| crystal | space group | method | remark | result |
|---|---|---|---|---|
| BeS₂ | Pa3̄ | r2SCAN | - | calculated band gap E_g 1.9 eV |
| ordered Rb₀.₅Li₀.₅Br | Immm | WC | doubtful: it includes the strain energy of another functional's geometry | enthalpy of formation -1.8 eV/atom |
| LaIrAl₅ | P4/mmm | PET-OMAD-S (machine-learned potential) | - | elastic constant C44 63.53 GPa; Poisson's ratio (Hill) 0.232; polycrystalline P-wave velocity 5.530 km s⁻¹; polycrystalline transverse sound velocity 3.265 km s⁻¹; θ_D from the mean sound velocity 404.4 K |
| MgZn₂O₃ | Immm | WC | - | volume per atom 10 Å^3/atom |
| Pt₃Pd₃Ag₃In₂Ga | Cmm2 | r2SCAN | - | enthalpy of formation -0.4 eV/atom |
| KBaHgSb | F4̄3m | LDA | - | hole conductivity effective mass (directional harmonic mean) 0.364 mₑ |
| ordered Mg₀.₇₅Hg₀.₂₅O | P6̄m2 | SevenNet-l3i5 (machine-learned potential) | - | shear modulus (VRH average) 21.94 GPa; Young's modulus E in the Hill approximation 61.94 GPa; elastic constant C11 155.7 GPa; elastic constant C12 142.4 GPa; elastic constant C13 88.88 GPa; elastic constant C33 128.2 GPa |
| Mo₃Se₄TeS | Cm | r²SCAN+rVV10 | - | average of the 6 shortest interatomic distances from the Mo site 2.578 Å |